Computed values

Cmc21 MoP2(111) on F-43m ZnSe(110)
functional: r2SCAN+rVV10
minimum interfacial distance: 2.37 Å
interfacial dipole energy: -0.00256 eV

CoGa (111) on top of rhombohedral Al2O3 (0001)
functional: r2SCAN+rVV10
minimum interfacial distance: 2.03 Å
interfacial dipole energy: 0.384 eV

TiSi2 (010) [Fddd] on top of BaSnO3 (100)
functional: r2SCAN+rVV10
minimum interfacial distance: 1.66 Å
interfacial dipole energy: 0.626 eV

In (101) on top of CuScS2 (11-20), lattice match 2
functional: r2SCAN+rVV10
minimum interfacial distance: 2.64 Å
interfacial dipole energy: -0.328 eV

Bi3Se4 (0001) on top of HfSe2 (0001)
functional: r2SCAN+rVV10
minimum interfacial distance: 3.51 Å
interfacial dipole energy: -0.370 eV

R-3m PtCoO2(0001) on R-3m Ba3V2O8(0001)
functional: r2SCAN+rVV10
minimum interfacial distance: 2.16 Å
interfacial dipole energy: 4.57 eV

TaO2 (100) on top of ZnSe (110)
functional: r2SCAN+rVV10
minimum interfacial distance: 2.06 Å
interfacial dipole energy: 0.0619 eV

PdTe2 (0001) on top of BaTe (100)
functional: r2SCAN+rVV10
minimum interfacial distance: 3.55 Å
interfacial dipole energy: 0.985 eV